{"compound": "TiSnSi2O8", "space_group": "P3", "system": "P3 order with 88% unlike pairs", "method": "DFT (PBE)", "energy relative to the P3 order with 25% unlike pairs [meV/atom]": -20.79}